| formula | symmetry | method | E(VB) − E(VB−1) in the spin channel of the valence-band maximum [eV] |
|---|---|---|---|
| Zn2PuNdSb2O2 | P4mm | r2SCAN meta-GGA | 0.00 |